{"formula": "1st TS of Si-O scission in SiO2 wet etching (etchant HF, water solvent, cluster model Si(OH)F2-OSiH3)", "case": "2 further explicit waters, etchant at 1 mol/L, associative path; at this point: Si-F forms and H transfer", "xc": "ωB97M-V/SMD//B3LYP-D4", "Si-O Wiberg bond order (bond to the leaving group)": 0.75, "intrinsic atomic orbital charge on the central Si [e]": 2.02, "intrinsic atomic orbital charge on the leaving O [e]": -1.02, "Si-F Wiberg bond order (forming bond)": 0.19}
{"formula": "Ru", "sg": "P63/mmc", "case": "adsorbed S* on the (0001) facet, A step (close-packed, square microfacet) on (01-19), unreconstructed, terraces averaging 10.5 Å between alternating A and B steps, 1 S/8.1 Å of step at the step, S–Ru coordination 2 (foot) + 2 (edge) + 1 (terrace)", "xc": "DFT-PBEsol", "remark": "converged only to about 0.04 eV", "change in the work function from the clean surface's [eV]": 0.03}
{"formula": "diffusion of the pair of substitutional Mg and a vacancy on Cu sites along the (211) twin boundary in θ-CuAl2", "xc": "DFT-PBEsol", "remark": "not checked against measurements; the defect's lowest form includes an antisite, and might come apart; a path might leave an antisite behind; a lower path may exist", "migration barrier (along [01-1]) [eV]": 1.85, "migration barrier (in the plane, perpendicular to [01-1]) [eV]": 1.85, "migration barrier in the easiest direction minus the bulk's [eV]": 0.85, "migration barrier in the easiest direction minus the bulk's, plus the segregation energy [eV]": -0.07}
{"formula": "a-SiO2/a-InGaZnO4 stack", "case": "O atom (bonded to 1 Zn at 1.98 Å and 2 In at 2.01 to 2.03 Å; 3.0 Å from the defect's centre; 1.0 Å into the amorphous InGaZnO4 from the interface) at an O vacancy (charge 0; 2.2 Å into the amorphous InGaZnO4 from the interface) in a stack", "xc": "HSE06 ΔSCF", "remark": "atoms' shifts narrowly missed their lab check; one small model of the interface", "core-level O 1s binding-energy shift (relative to the same atom without the defect) [eV]": 0.05}
{"formula": "HfO4Zr", "sg": "Pc", "case": "carbon–strontium complex (C_{O}–Sr_{Hf}), polar orthorhombic phase, Hf and Zr in alternate (001) planes, charge 0, on the O site with 2 Zr at 2.04 to 2.16 Å and 1 Hf at 2.13 Å, atom: Zr with 6 O at 2.03 to 2.29 Å and 1 C at 2.12 Å, 2.1 Å from the defect", "xc": "HSE06 ΔSCF on r2SCAN geometries", "remark": "such values missed their lab check, which had only other elements", "core-level Zr 3d binding-energy shift (relative to the perfect crystal) [eV]": -1.24}
{"formula": "zinc-blende AsGa", "sg": "F-43m", "case": "gold incorporated on the gallium sublattice, M_tot = 1 μ_B at q = -1, M_tot = 0 μ_B at q = -2", "xc": "hybrid DFT (HSE06)", "remark": "such values missed their lab check", "relaxation energy (charge -1, from the geometry of charge -2) [eV]": 0.12, "Huang Rhys factor (charge -1, from the geometry of charge -2)": 9.0, "effective phonon energy (charge -1, along the -1/-2 configuration coordinate) [meV]": 12, "relaxation energy (charge -2, from the geometry of charge -1) [eV]": 0.12, "Huang Rhys factor (charge -2, from the geometry of charge -1)": 9.2, "effective phonon energy (charge -2, along the -1/-2 configuration coordinate) [meV]": 12}
{"formula": "O_i point defect near the interface of a-ZrO2 on a-Al2O3", "case": "0.9 Å deep in a-Al2O3 from interface 1, 2 Al + 1 Zr bonded in charge state +2, 3 Al bonded in charge state -2, EF = VBM of amorphous ZrO2, O2-molecule chemical potential", "xc": "DFT (r2SCAN)", "remark": "one site in one model; the defect moves or rebonds away from this site; not converged with the cell's size; not checked against measurements", "formation energy (charge +1) [eV]": -0.16}
{"formula": "a-Ga-Zn-O (cation ratio Ga:Zn = 1:2)", "case": "O atom (bonded to 1 Ga and 2 Zn; 2.60 Å from the defect) at an O vacancy holding one H (charge -1; as H on metal; the missing O was bonded to 1 Ga and 3 Zn; nearest metals Zn at 1.8 Å, Zn at 1.9 Å, Ga at 2.3 Å, Zn at 2.4 Å and Zn at 3.3 Å)", "xc": "HSE06 on r2SCAN geometries", "remark": "such values missed their lab check; a learned potential made the glass; metals trap two of the electrons, and in HSE06 such forms are almost never as stable as charge +1; includes a lasting rearrangement of the glass", "quadrupole coupling C_Q of ¹⁷O [MHz]": 5.08}
{"formula": "gas-phase ligand-exchange reaction IrF6 + GeH4 → IrHF5 + GeH3F", "xc": "CCSD(T)//ωB97X-D3(BJ)", "remark": "not checked against measurements; strong spin-orbit coupling is left out", "reaction enthalpy at 298 K [kJ/mol]": -71.4}
{"formula": "monoclinic HfO2", "case": "tungsten interstitial defect, M_tot = 0 μ_B at q = +2, M_tot = 1 μ_B at q = +1", "xc": "HISS", "remark": "this method missed its lab check", "transition level above valence band (+2/+1) [eV]": 4.51, "transition level below conduction band (+2/+1) [eV]": 2.06}
{"formula": "near-interfacial O vacancy in the HfO2/GaAs(001) heterostructure (Ga-terminated substrate)", "case": "0.1 Å into the GaAs from interface 1, the upper cation-terminated (001) face of GaAs against HfO2, total charge 0, reaction: the O vacancy + H2 → 2 H on its cations", "xc": "RPBE", "remark": "one path at one site in one model; not checked against measurements", "energy of the initial state relative to the neutral site alone and H2 in the gas [eV]": 0.71, "energy of the transition state relative to the neutral site alone and H2 in the gas [eV]": 2.21}
{"formula": "gaseous Co(MeCp)(chd)", "case": "name: (1,3-cyclohexadiene)(methylcyclopentadienyl)cobalt", "xc": "binary-encounter-Bethe (BEB) theory on G0W0 levels//ωB97X-D3(BJ)", "remark": "not checked against measurements", "total electron-impact ionization cross section at 8 eV [Å²]": 0.211, "total electron-impact ionization cross section at 10 eV [Å²]": 1.34, "total electron-impact ionization cross section at 12 eV [Å²]": 2.83, "total electron-impact ionization cross section at 15 eV [Å²]": 6.40, "total electron-impact ionization cross section at 20 eV [Å²]": 13.6, "total electron-impact ionization cross section at 30 eV [Å²]": 24.2}
{"formula": "solid Mn(C12H28NP2S2)2 (C12H28NP2S2 has SMILES CC(C)P(=S)(N=P([S-])(C(C)C)C(C)C)C(C)C)", "case": "P-1 phase, molecular solid, 2 formula units in each primitive cell", "xc": "r2SCAN+rVV10//rev-vdW-DF2", "remark": "the same calculation in rev-vdW-DF2 missed its lab check on differences between like compounds", "static sublimation energy (no vibrations) [kJ/mol]": 212.9, "sublimation enthalpy at 298 K (estimated as the static energy minus 2RT) [kJ/mol]": 207.9}
{"formula": "glassy InGaZnO4", "case": "O atom (neighbours Ga at 1.85 Å (which has 4 O), Zn at 1.91 Å (4 O), In at 2.16 Å (5 O); 1.68 Å from the defect) at an O vacancy (charge +2; the missing O was bonded to 1 In, 1 Ga and 2 Zn; nearest metals Zn at 1.9 Å, Ga at 2.0 Å, Zn at 2.4 Å, In at 2.5 Å and Ga at 3.2 Å)", "xc": "LAK on r2SCAN geometries", "remark": "such values missed their lab check; a learned potential made the glass", "quadrupole coupling C_Q of ¹⁷O [MHz]": 3.88, "field-gradient asymmetry η": 0.78}
{"formula": "the aqueous conversion of [Ni(C2H3O2)3(H2O)3]⁻ (octahedral, triplet, ligand bound by 3 carboxyl O) to [Ni(C2H3O2)3(H2O)]⁻ (octahedral, triplet, ligand bound by 5 carboxyl O)", "case": "balanced by liquid water; ligand, in any protonation state: acetate", "xc": "ωB97M-V/SMD//B3LYP-D4 with 12 explicit outer waters and a learned potential's vibrations", "remark": "not checked against measurements; unsure by about 10 kJ/mol", "standard Gibbs energy change at 25 °C [kJ/mol]": 9.0}
{"formula": "an extra Co atom in amorphous Y2Si2O7", "case": "charge +2, mean over cells", "xc": "DFT (r2SCAN)", "remark": "a learned potential made the glass", "Bader charge of Co (at the start of migration) [e]": 1.31, "net spin moment (at the start of migration) [μB]": 3, "distance from Co to its nearest atom (at the start of migration) [Å]": 1.95, "strain energy of the glass (at the start of migration) [eV]": 3.03}
{"formula": "β-CSi", "case": "iron incorporated on the silicon sublattice, 3C polytype, charge -1, spin 5/2, about Td symmetry, nucleus: C with 4 Si at 1.88 to 1.89 Å, 3.61 Å from the atom with the most spin, mean of 12 alike", "xc": "PBEsol on HSE06 geometries", "isotropic ¹³C hyperfine coupling a [MHz]": 0.06, "axial ¹³C hyperfine coupling b (A∥ = a + 2b) [MHz]": 0.30, "net spin on the atom (in its Voronoi cell) [electrons]": 0.005}
{"formula": "bare tetragonal SrTiO3(001), SrO-ended", "case": "ordered monolayer of the phosphonic acid C10H6F17O3P (R-PO(OH)2 → RPO3H* + H*, R = 1H,1H,2H,2H-perfluorodecyl, H* on a surface anion), grafting density 1.65 molecules/nm², 1 per simulation cell", "xc": "BEEF-vdW on rev-vdW-DF2 geometries", "remark": "this kind of calculation missed its lab check; such changes were mostly too negative; protons moved, so the layer isn't quite the equation's product", "change in work function on coating (the step in the vacuum level, with no band bending) [eV]": 2.24}
{"formula": "diamond cubic Si", "case": "indium–sulfur complex (In_{Si}–S_{Si}), charge 0, spin 1/2, about C3v symmetry, nucleus: Si with 4 Si at 2.35 to 2.36 Å, 5.86 Å from the atom with the most spin, mean of 3 alike", "xc": "r2SCAN on HSE06 geometries", "remark": "probably depends on the cell's size", "net spin on the atom (in its Voronoi cell) [electrons]": 0.005}
{"formula": "wurtzite ZnO", "sg": "P63mc", "case": "Cu on Zn's site next to Na on Zn's site, charge -1, spin 1/2, about Cs symmetry, nucleus: O with 3 Zn at 1.96 to 1.98 Å and 1 Cu at 1.99 Å, 1.99 Å from the atom with the most spin", "xc": "r2SCAN on HSE06 geometries", "remark": "in a test radical the isotropic part was over 25% off the all-electron value", "isotropic ¹⁷O hyperfine coupling a [MHz]": -7.54, "axial ¹⁷O hyperfine coupling b (A∥ = a + 2b) [MHz]": -6.62}
{"formula": "As2Se3 with an amorphous structure", "case": "reaction As-Se + HCl → As-Cl + H-Se of one molecule with one As-Se bond, single typical site: bond length 2.41 Å, As under attack with 3 Se neighbors, departing Se with 2 As neighbors and a bond angle of 93°", "xc": "r2SCAN+rVV10", "remark": "a learned potential made the glass; the highest of 2 saddles", "computed gap of the cell at Γ (at the transition state) [eV]": 1.38}
{"formula": "gas-phase dissociative ionization e⁻ + SbMe2(NEtMe) → SbMe(NEtMe)⁺ + CH3 + 2 e⁻", "xc": "CCSD(T)//ωB97X-D3(BJ)", "remark": "not checked against measurements", "thermochemical threshold energy at 0 K [eV]": 8.68}
{"formula": "wurtzite GaN", "case": "aluminum–fluorine complex (Al_{Ga}–F_{i}), charge 0, spin 1/2, about Cs symmetry, nucleus: N with 3 Ga at 1.88 to 1.94 Å and 1 F at 2.10 Å, with the most spin", "xc": "PBEsol on HSE06 geometries", "remark": "this charge is never the stable one", "isotropic ¹⁴N hyperfine coupling a [MHz]": 24.4, "axial ¹⁴N hyperfine coupling b (A∥ = a + 2b) [MHz]": 34.7, "quadrupole coupling eQVzz/h of ¹⁴N [MHz]": 3.18, "net spin on the atom (in its Voronoi cell) [electrons]": 0.704}
{"formula": "N2H4* dissociation to NH2NH* + H* on CH2CHCHCH2/Mo(110) with 1.8 CH2CHCHCH2 species/nm²", "case": "1.12 nm² cell", "xc": "harmonic transition-state theory on rev-vdW-DF2", "remark": "this method missed its lab check on clean surfaces' barriers; the layer has a lower arrangement that the search missed; any barrier to entering the layer is left out", "log10 of the reaction probability per collision from the gas (300 °C, if the layer doesn't block it)": 0.0}
{"formula": "IrSi", "sg": "Pnma", "case": "V_Ir–F complex", "xc": "PBEsol on rescaled r2SCAN geometries", "remark": "not checked against measurements", "log10 of the vacancies per host atom needed to trap half of the F (100 °C)": -32.3, "log10 of the vacancies per host atom needed to trap half of the F (400 °C)": -18.0, "log10 of the vacancies per host atom needed to trap half of the F (800 °C)": -11.3}
{"formula": "Mo(NH)(PF3)* → MoN(PF3)* + H* on the Mo/N-terminated β-Mo2N(001) surface", "xc": "r2SCAN+rVV10//rev-vdW-DF2", "remark": "the same calculation in rev-vdW-DF2 missed its lab check", "activation barrier from the adsorbed reactant [eV]": 1.48}
{"formula": "F⁻-induced Si–N bond scission in Si(NH2)2(OH)-NHSiH3 (a cluster representing silicon nitride) in water", "case": "no extra explicit waters, [etchant] = 1 mol/L, by an associative mechanism", "xc": "DLPNO-CCSD(T)/CBS//B3LYP-D4 plus ωB97M-V/SMD solvation", "remark": "this method missed its lab check; with so few waters the separated reactants lie too high, so the etchant seems too reactive", "Gibbs energy of the reactant complex relative to the separated reactants (25 °C) [kJ/mol]": -27.3, "Gibbs energy of the first transition state relative to the separated reactants (Si-F forms, 25 °C) [kJ/mol]": 8.3, "Gibbs energy of the intermediate relative to the separated reactants (adduct, 25 °C) [kJ/mol]": -33.2, "Gibbs energy of the second transition state relative to the separated reactants (Si-N breaks and H transfer, 25 °C) [kJ/mol]": 38.5, "Gibbs energy of the product complex relative to the separated reactants (25 °C) [kJ/mol]": -42.7}
{"formula": "clean AlN(10-10)", "case": "Cl atom (in Cl3Si; bonded to Si, and to Al of the surface; Cl-Si 2.24 Å, Cl-surface Al 2.34 Å) of the adsorbed product of the step Si2Cl6 → SiCl3* + SiCl3* (SiCl3 = trichlorosilyl), 1.08 nm⁻² coverage", "xc": "r2SCAN on r2SCAN+rVV10 geometries", "remark": "the product may have lower forms", "Bader charge of Cl (ground state) [e]": -0.79, "Bader charge of Cl (with the core hole, counting its charge) [e]": -0.07, "adsorbate's gain of Bader electrons with the core hole (which overstates the charge transfer)": 0.18}
{"formula": "Ge(100)-(2×1):Cl (one Cl per dimer atom) with 6.3 O per nm² adsorbed", "case": "removal of one surface atom as GeO(g), A = 1.28 nm² per surface cell", "xc": "HSE06//r2SCAN+rVV10", "remark": "not checked against measurements; a rebuilt layer, which a real surface needn't reach; an upper bound", "removal energy (at the easiest site found, with any ligands taken from the surface) [eV]": 1.97}
{"formula": "gas-phase dissociative electron attachment e⁻ + Y(NEtMe)2(OH) → Y(NEtMe)(OH) + NEtMe⁻", "xc": "ωB97M-V//ωB97X-D3(BJ)", "remark": "not checked against measurements", "thermochemical threshold energy at 0 K [eV]": 2.97}
{"formula": "β-Si3N4 (0001) facet functionalized with OH at 6.0/nm² and NH at 6.0/nm²", "case": "surface O atom (bonded to Si, and to Mo of the adsorbate; accepting an H bond from N; level with the adsorbate-free surface's top heavy atom) beside intact adsorbed MoF6, 0.67 nm⁻² coverage", "xc": "HSE06 ΔSCF on r2SCAN+rVV10 geometries", "remark": "its lab check passed, but had no case like this; the surface is metastable, as it has a lower form; a bond of the surface opens", "core-level O 1s binding energy (from the vacuum level of the adsorbate-free surface, calibrated to one measured line) [eV]": 537.22}
{"formula": "NV", "sg": "P-6m2", "case": "manganese diffusion via vacancies, substitutional on the N site, paired with a N vacancy, chemical potentials limited by the elemental phases or spontaneous vacancy formation, competing compounds neglected", "xc": "DFT (r2SCAN)", "remark": "this method missed its lab check; a lower path may be missing; diffusion in real samples may be far faster", "activation energy of diffusion with equilibrium vacancies (V-rich) [eV]": 4.03, "activation energy of diffusion with equilibrium vacancies (N-rich) [eV]": 6.74}